Within r²SCAN+U, Ni1 O3 Pt1 (space group No. 161) is found to have a calculated least direct gap of 1.54 eV.
Within r²SCAN+U with independent particles and r²SCAN+U's gap, where absorption reaches 1 per μm, La2FeMoO6 (space group P21/c) is found to have a photon energy at which absorption reaches 1 per μm of 1.61 eV.
Within DFT (r2SCAN), B5 C5 Na4 (space group No. 46) is found to have a magnetic moment of 0.00 μB per atom.
Within DFT (r2SCAN), a (101) slab of La1 O6 Ru2 Sr1 (space group No. 31) is found to have a surface energy of 1.43 J/m².